With a search for surface states (r2SCAN), we obtain for pyrochlore Er2Ge2O7 (remark: may differ on a face or cut of like energy; a learned potential puts a cut that couldn't be used 0.39 J/m² lower; 4f levels left out) a calculated reach of empty surface states into the gap of 0.49 eV, a calculated reach of filled surface states into the gap of 0.84 eV and a calculated part of the gap that surface states fill of 1.33 eV.
With a search for surface states (r2SCAN), we obtain for chalcopyrite CuGaS2 [I-42d] (remark: may differ on a face or cut of like energy) a calculated reach of empty surface states into the gap of 0.00 eV, a calculated reach of filled surface states into the gap of 0.00 eV and a calculated part of the gap that surface states fill of 0.00 eV.
Calculations on orthorhombic TiO(SO4) [Pnma, orthorhombic] with a search for surface states (r2SCAN) yield a calculated reach of empty surface states into the gap of 0.00 eV, a calculated reach of filled surface states into the gap of 0.26 eV and a calculated part of the gap that surface states fill of 0.26 eV.
Calculations on CuPt-type InGaP2 with a search for surface states (r2SCAN+rVV10) (remark: may differ on a face or cut of like energy) yield a calculated reach of empty surface states into the gap of 0.00 eV, a calculated reach of filled surface states into the gap of 0.00 eV and a calculated part of the gap that surface states fill of 0.00 eV.